Sc₇NiBr₁₂ [R3̄], neutral vacant Br site (Va_{Br}) (site 2 of 2), 40-atom host supercell
functional: r2SCAN0
remark: doubtful
theoretical largest eigenvalue gap in the neighborhood of the Fermi level: 2.065 eV
theoretical energy separation between the highest filled and lowest empty states: 2.065 eV

Ca₂LaTaO₆ [R3̄], neutral antisite La on the Ca sublattice (La_{Ca}), 30-atom host supercell
functional: DFT-HSE06
theoretical largest eigenvalue gap in the neighborhood of the Fermi level: 4.118 eV
theoretical energy separation between the highest filled and lowest empty states: 1.189 eV
net spin magnetisation per cell: 1 μB
largest atomic spin magnetic moment: 0.412 μB

Cd3HgS3Te [Pmm2]
functional: DFT-HSE06
theoretical largest eigenvalue gap in the neighborhood of the Fermi level: 0.927 eV
theoretical energy separation between the highest filled and lowest empty states: 0.927 eV

Mg₂CdZn₂Se₅ [Imm2], Sb-on-Se substitution (Sb_{Se}) (next to 3 Mg and 1 Zn), 2.86% Sb substitution
functional: DFT-HSE06
remark: doubtful
theoretical largest eigenvalue gap in the neighborhood of the Fermi level: 1.190 eV